Calculated properties

Q: What does TASK give for O vacancy in the vicinity of the a-InGaZnO4/a-SiO2 interface (model no. 2) (within non-crystalline InGaZnO4, 1.2 Å from interface no. 1) (remark: one site in one model; the glass itself may hold the carrier; the defect moves or rebonds away from this site; a nearby site is lower; a lower structure may be missing; the same calculation in HSE06 missed its lab check)?
A: The transition level above valence band of amorphous InGaZnO4 (+2/0) is 2.16 eV.